Computed values

Task: estimate the LDA result for Sc2Ge2S5 (P-3m1).
Answer: hole conductivity effective mass (directional harmonic mean) 0.398 m₀, isotropic shear modulus μ (Hill approximation) 30.65 GPa, polycrystalline Young's modulus (Hill) 77.39 GPa, elastic constant C11 128.9 GPa and elastic constant C12 34.75 GPa

Task: estimate the GLLB-SC result for rhombohedral Sc2InGaSe6 (R3) (+2% biaxial strain in the (0001) plane).
Answer: hole conductivity effective mass (directional harmonic mean) 0.373 m₀

Task: estimate the SCAN result for trigonal InB3Al2N6 (P3m1).
Answer: hole conductivity effective mass (directional harmonic mean) 1.116 m₀

Task: estimate the LAK result for Pb2ZrSnO6 (Cm) (+2.4% biaxial strain in the (001) plane, other dimensions held) (remark: doubtful).
Answer: hole conductivity effective mass (directional harmonic mean) 1.536 m₀

Q: What does PBEsol give for Pb2HfSnO6 (P4/mmm) (at 15 GPa)?
A: The hole conductivity effective mass (directional harmonic mean) is 0.447 m₀.

Task: estimate the PBE result for trigonal Pb2CdSe3 (P-3m1).
Answer: hole conductivity effective mass (directional harmonic mean) 0.381 m₀, isotropic shear modulus μ (Hill approximation) 20.06 GPa, polycrystalline Young's modulus (Hill) 53.21 GPa, elastic constant C11 75.35 GPa and elastic constant C12 39.44 GPa

Task: estimate the r2SCAN result for tetragonal BaMoS4 (I41/a) (-2% uniaxial strain along [001]).
Answer: hole conductivity effective mass (directional harmonic mean) 1.305 m₀, strain-induced change in total energy 1.162 meV per atom and applied uniaxial stress (σ > 0 for tension) -0.600 GPa

Q: What does PW91 give for monoclinic TiSi3O8 (P2/m)?
A: The hole conductivity effective mass (directional harmonic mean) is 1.639 m₀.

Q: What does PBE give for monoclinic MgZn5O6 (Cm)?
A: The hole conductivity effective mass (directional harmonic mean) is 0.615 m₀.

Task: estimate the GLLB-SC result for a sheet of YInTe2Cl2 (+2.4% biaxial strain in its plane).
Answer: hole conductivity effective mass (directional harmonic mean) 0.808 m₀

Q: What does PBE give for rhombohedral SrTiO3 (R3m) (on the lattice of BaTiO3)?
A: The hole conductivity effective mass (directional harmonic mean) is 1.422 m₀.

Task: estimate the PBE result for monoclinic CaHfTa2O8 (P2).
Answer: hole conductivity effective mass (directional harmonic mean) 2.480 m₀